DFT results

According to rev-vdW-DF2, PHF2 in No. 19 (under 6 GPa) has a calculated band gap of 2.44 eV.